Calculations on Cd4Al6O12S in I-43m with r²SCAN yield a calculated width of the largest electronic gap close to EF of 3.367 eV and a calculated HOMO-LUMO energy gap ΔEHL of 3.367 eV.
With HSE06, we obtain for a substitutional fluorine impurity at the carbon site (FC) (site 6 of 6) in Si2C3 in Cm (1 in every 30 substituted) a calculated width of the largest electronic gap close to EF of 1.027 eV, a calculated HOMO-LUMO energy gap ΔEHL of 1.027 eV, a net magnetic moment of the simulation cell (spin only) of 1 μ_B and a maximum local spin moment of 0.376 μ_B.